Computed values

ZnN6 [C2], -0.8% biaxial strain in the (001) plane; optB88-vdW; theoretical band gap E_g: 3.56 eV
Zn2Si2P2SbAs [C2]; DD-RSH-CAM; theoretical band gap E_g: 1.48 eV
AlInN2 [P-4m2]; revM06; theoretical band gap E_g: 4.07 eV [observed: Al0.5In0.5N (alloy, wurtzite, P63mc): optical gap 2.56 eV (film, sputtered on sapphire, degenerate n-type 10^20-10^21 cm-3, Burstein-Moss shifted)]
ScAlN2 [Cmmm]; DFT (LDA); theoretical band gap E_g: 2.42 eV
HfPtSSe3 [P3m1], +1.5% biaxial strain in the (0001) plane; r²SCAN+D3(BJ); theoretical band gap E_g: 0.53 eV
CdB2SiO6 [R-3]; GW (G0W0 from r²SCAN); theoretical band gap E_g: 6.80 eV
MgAl2TiO6 [R-3]; DFT-PBEsol; theoretical band gap E_g: 3.31 eV
Ge2SeTe [R3m], +1% biaxial strain in the (0001) plane; PBEsol0; theoretical band gap E_g: 1.09 eV
Co7Cu [Fm-3m]; DFT (LDA); theoretical band gap E_g: 0.00 eV
Cs2CdO2 [I4/mmm], on the lattice of Rb2CdO2; DFT-r2SCAN; theoretical band gap E_g: 2.12 eV
Hf2V3NbN6 [P-6m2]; DFT-HSE06; theoretical band gap E_g: 0.00 eV
Cu2Al2SSe3 [C2]; rVV10+U; theoretical band gap E_g: 1.50 eV
Mo2IrCuAl2 [F222]; DFT (LDA); theoretical band gap E_g: 0.00 eV
YAg4Al [F-43m], on the lattice of YAg4In; DFT-PBEsol; theoretical band gap E_g: 0.00 eV
Ti4C2GeZn [P-6m2]; SCAN; theoretical band gap E_g: 0.00 eV
Pt9Cd2In [P-3m1]; DFT-HSE06; theoretical band gap E_g: 0.00 eV